Simulation summary

the gas-phase silylation reaction WBr5 + Si2H6 → W(SiH3)Br4 + SiH3Br was studied in ωB97M-V//ωB97X-D3(BJ) (remark: not checked against measurements; strong spin-orbit coupling is left out), where its Δ‡H at 298 K (doublet PES, referenced to separated reactants) equals 106.3 kJ/mol.
Within r²SCAN-D4//PBE0-D3(BJ), the gas-phase reaction PdCp2 + H2O → PdCp(OH) + CpH (remark: not checked against measurements; the saddle lies below the separated products; a ground state's spin is unsure; the barrier from the reactants' complex may be much higher) is found to have a one-step activation enthalpy at 298 K relative to the separated reactants of 91.6 kJ/mol.
the gas-phase ligand-exchange reaction BCl3 + SiH4 → BHCl2 + SiH3Cl was studied in ωB97M-V//ωB97X-D3(BJ) (remark: not checked against measurements), where its singlet TS enthalpy relative to isolated reactants (T = 298 K) equals 96.8 kJ/mol.
the gas-phase reaction Lu(OMe)3 → LuH(OMe)2 + HCHO was studied in ωB97M(2)//PBE0-D3(BJ) (remark: not checked against measurements; the saddle lies below the separated products), where its one-step enthalpic barrier at 298 K equals 163.1 kJ/mol.
Within PBE0-D3(BJ), the gas-phase reaction Rh(hfac)(CO)2 + H2 → RhH(CO)2 + Hhfac (hfac: hexafluoroacetylacetonato) (remark: not checked against measurements; the saddle lies below the separated products; oxidative addition wasn't searched) is found to have a one-step activation enthalpy at 298 K relative to the separated reactants of 93.8 kJ/mol and an activation entropy at 298 K and 1 bar for a single step, relative to separated reactants of -97 J/(mol K).
Within ωB97M-V//ωB97X-D3(BJ), the gas-phase reaction MoH2Cp2 + cyclo[OSiH2OSiH2OSiH2OSiH2] → MoH(OSiH2OSiH2OSiH2OSiH3)Cp2 (second reactant: a molecular model of a siloxane ring of four Si; surface modeled: silica) (remark: not checked against measurements; part of the path wasn't followed, so the barrier may be higher) is found to have a singlet TS enthalpy relative to isolated reactants (T = 298 K) of 194.3 kJ/mol.
Within PBE0-D3(BJ), the gas-phase reaction Pt(MeCp)HMe2 → Pt(MeCp)Me + CH4 (remark: not checked against measurements; the saddle lies below the separated products) is found to have a one-step enthalpic barrier at 298 K of 68.6 kJ/mol and a ΔS‡ (298 K, 1 bar), one step of 3 J/(mol K).
Within r²SCAN-D4//ωB97X-D3(BJ), the gas-phase protolysis Ru(EtCp)2 + HCl → Ru(EtCp)Cl + EtCpH (EtCpH: 1-ethylcyclopentadiene) (remark: the same calculation in ωB97M-V missed its lab check on activation energies; the saddle lies below the separated products) is found to have a singlet TS enthalpy relative to isolated reactants (T = 298 K) of 111.3 kJ/mol.
the gas-phase protolysis MoF6 + HI → MoF5I + HF was studied in PBE0-D3(BJ)//ωB97X-D3(BJ) (remark: the same calculation in ωB97M-V missed its lab check on activation energies), where its singlet TS enthalpy relative to isolated reactants (T = 298 K) equals 93.2 kJ/mol.
the gas-phase reaction Sc(NHMe)3 → ScH(NHMe)2 + HN=CH2 was studied in ωB97M(2)//PBE0-D3(BJ) (remark: not checked against measurements; the saddle lies below the separated products), where its one-step enthalpic barrier at 298 K equals 128.8 kJ/mol.
Within r²SCAN-D4//PBE0-D3(BJ), the gas-phase reaction Nb(NEt2)5 + NH3 → Nb(NH2)(NEt2)4 + HNEt2 (remark: not checked against measurements; the barrier from the reactants' complex may be much higher) is found to have a one-step activation enthalpy at 298 K relative to the separated reactants of 35.3 kJ/mol.
Within ωB97M-V//PBE0-D3(BJ), the gas-phase reaction Si3H8 + NH3 → SiH(SiH3)2(NH2) + H2 (remark: not checked against measurements; the barrier from the reactants' complex may be much higher) is found to have a one-step activation enthalpy at 298 K relative to the separated reactants of 151.6 kJ/mol, an apparent Gibbs free energy barrier of the single step at 298 K and 1 bar, relative to infinitely separated reactants of 198 kJ/mol, an apparent Gibbs free energy barrier of the single step at 500 K and 1 bar, relative to infinitely separated reactants of 229 kJ/mol and an apparent Gibbs free energy barrier of the single step at 700 K and 1 bar, relative to infinitely separated reactants of 260 kJ/mol.
Within PW6B95-D3(BJ)//ωB97X-D3(BJ), the gas-phase silylation MoH2Cp2 + SiH2Cl2 → MoH(SiHCl2)Cp2 + H2 (remark: not checked against measurements) is found to have a singlet TS enthalpy relative to isolated reactants (T = 298 K) of 144.1 kJ/mol.
Within ωB97M(2)//PBE0-D3(BJ), the gas-phase reaction SiF3(NEt2) → SiF3(NHEt) + C2H4 (remark: not checked against measurements) is found to have a one-step enthalpic barrier at 298 K of 312.5 kJ/mol.
the protonolysis reaction SiCl4(g) + (CH3)3CNH2(g) → SiCl3NHC(CH3)3(g) + HCl(g) was studied in PW6B95-D3(BJ)//ωB97X-D3(BJ) (remark: the same calculation in ωB97M-V missed its lab check on activation energies), where its singlet TS enthalpy relative to isolated reactants (T = 298 K) equals 51.9 kJ/mol.
Within ωB97M-V//ωB97X-D3(BJ), the gas-phase silylation SiH2I2 + SiH4 → SiH3SiHI2 + H2 (remark: not checked against measurements) is found to have a singlet TS enthalpy relative to isolated reactants (T = 298 K) of 272.8 kJ/mol.
Within CCSD(T)//PBE0-D3(BJ), the gas-phase reaction SnCl3(NEtMe) → SnCl3(NHMe) + C2H4 (remark: not checked against measurements) is found to have a one-step enthalpic barrier at 298 K of 272.9 kJ/mol.
the gas-phase reaction Al(EtCp)I2 → AlHI2 + cyclo[C(CHCH3)CHCHCHCH] was studied in CCSD(T)//PBE0-D3(BJ) (remark: the same calculation in ωB97M-V missed its lab check on main-group barriers; a bond opens before this saddle, over an unknown barrier), where its enthalpy barrier at 298 K for one step equals 186.8 kJ/mol.
Within r²SCAN-D4//ωB97X-D3(BJ), the SiH3N(CH2)(CH3) + CH4 abstraction channel of the gas-phase SiH3N(CH3)2 + CH3 reaction (remark: the same calculation in ωB97M-V missed its lab check on activation energies) is found to have a Δ‡H at 298 K (doublet PES, referenced to separated reactants) of 19.3 kJ/mol.
Within PW6B95-D3(BJ)//ωB97X-D3(BJ), the SiCl3 + NH3 abstraction channel of the gas-phase SiHCl3 + NH2 reaction (remark: the same calculation in ωB97M-V missed its lab check on activation energies) is found to have a Δ‡H at 298 K (doublet PES, referenced to separated reactants) of 5.2 kJ/mol.
the gas-phase reaction BMe2(vinyl) → BHMe2 + C2H2 was studied in ωB97M-V//PBE0-D3(BJ) (remark: not checked against measurements), where its one-step enthalpic barrier at 298 K equals 217.8 kJ/mol, its Gibbs free energy of activation at 298 K and 1 bar (one step) equals 222 kJ/mol, its Gibbs free energy of activation at 500 K and 1 bar (one step) equals 222 kJ/mol and its Gibbs free energy of activation at 700 K and 1 bar (one step) equals 222 kJ/mol.
the vapor-phase oxidative addition (OA) step RhH(CO)3 + NH3 → RhH2(NH2)(CO)3 was studied in ωB97M-V//ωB97X-D3(BJ) (remark: this method missed its lab check on activation energies), where its singlet TS enthalpy relative to isolated reactants (T = 298 K) equals 149.5 kJ/mol.
the gas-phase reaction InCp3 + H2O → InCp2(OH) + CpH was studied in PBE0-D3(BJ) (remark: not checked against measurements; the saddle lies below the separated products; the barrier from the reactants' complex may be much higher), where its one-step activation enthalpy at 298 K relative to the separated reactants equals 11.5 kJ/mol and its activation entropy at 298 K and 1 bar for a single step, relative to separated reactants equals -182 J/(mol K).
Within ωB97M-V//ωB97X-D3(BJ), the gas-phase reaction CoCp(CO) + cyclo[NHSiH2NHSiH2] → CoH(cyclo[NSiH2NHSiH2])Cp(CO) (second reactant: a molecular model of a silazane ring of two Si; surface modeled: silicon nitride) (remark: not checked against measurements; a structure keeps a stray imaginary mode) is found to have a singlet TS enthalpy relative to isolated reactants (T = 298 K) of 81.9 kJ/mol.